DFT results

reconstructed clean β-Ga2O3(010), recoil ejection of O from the surface, kick 50° from the outward normal at a random open azimuth to the outermost O, which has 2 O-Ga bonds to the surface, 1.37 nm² cell at 0 K, single trajectory after a 9.368 eV recoil by r2SCAN molecular dynamics -> kinetic energy of O along the surface normal at t = 7.97 fs 3.08 eV, kinetic energy of O along the surface normal at t = 17.2 fs 2.18 eV, kinetic energy of O along the surface normal at t = 27.83 fs 1.27 eV, kinetic energy of O along the surface normal at t = 43.35 fs 0.58 eV, kinetic energy of O along the surface normal at t = 66.94 fs 0.30 eV
one excess Ti atom in hydrogenated a-SiCN at 39 at.% H, charge q = +1, EF − E_VBM = Eg/2, mean of the per-cell minimum-energy sites by r2SCAN+rVV10 on r2SCAN geometries (remark: not checked against measurements; the glass is a bond-switching model) -> solution energy relative to bulk Ti 0.44 eV, incorporation energy relative to an isolated Ti atom -4.44 eV
attack of two HF on the B–O bond of B(OH)F-OSi(OH)3 (borosilicate glass cluster model) in water, 1 M pre-complexed etchant, +3 explicit H2O, associative route, alternative to the lowest route found by PBE0-D3(BJ)/SMD//B3LYP-D4 (remark: this method missed its lab check) -> ΔG‡(25 °C, largest rise from reactants or any earlier minimum) 46.8 kJ/mol
ZB InP, H interstitial defect neighboring a Cd-on-In substitution, charge 0, C3v symmetry, local vibrational mode: the 2nd highest of 3 found about its light atoms, a bend or wag of H across its bond to P, 2-fold degenerate by HSE06 at r2SCAN's lattice -> harmonic vibrational frequency (64-site supercell, single k-point) 486 cm^-1
hydroxylated monoclinic HfO2(-111) with 2.3 terminal and 2.3 bridging OH/nm², reaction O-SiH2(NHtBu)* + H2O → O-SiH2(OH)* + tBuNH2 (co-reactant's ligand exchange; following O-H* + SiH2(NHtBu)2 → O-SiH2(NHtBu)* + tBuNH2; the grafted Si is bonded to two O of the surface), 1.31 nm² supercell by RPBE//r2SCAN+rVV10 (remark: r2SCAN+rVV10 missed its lab check on barriers; a higher saddle may lie on the way; other bonds change too; the barrier may be largely the molecule's release from another site) -> Eb,rev referenced to the adsorbed products 1.97 eV
Zn diffusion along the symmetric tilt grain boundary of hcp Ru with boundary plane (11-22) and tilt axis [1-100] by PBEsol (remark: the same calculation in r2SCAN missed its lab check) -> energy of substitutional Zn relative to the lowest-energy Zn configuration there 0.00 eV, energy of the Zn_Ru–v_Ru pair above the most favourable Zn configuration there 2.30 eV
wurtzite AlN in P63mc, Cr on Al's site, net spin 1 μB at charge +2 and 2 μB at charge +1 by HSE06 -> trap level Et − Ev (+2/+1) 0.14 eV, trap depth Ec − Et (+2/+1) 5.45 eV
step in which adsorbed Pt(CH2CHCH2)2 and adsorbed O react to give adsorbed Pt(CH2CHCH2) and adsorbed CH2CH(CH2)O on Pt(111) by harmonic transition-state theory on RPBE//rev-vdW-DF2 (remark: a much lower path may exist; only an estimate, as no saddle converged) -> log10 of the site-normalized forward rate constant in s⁻¹ at unit coverages, 200 °C -4.6, log10 of the site-normalized forward rate constant in s⁻¹ at unit coverages, 300 °C -1.0, log10 of the site-normalized forward rate constant in s⁻¹ at unit coverages, 400 °C 1.6, log10 of the reverse rate constant in s⁻¹ at 300 °C, per site at unit coverages -2.1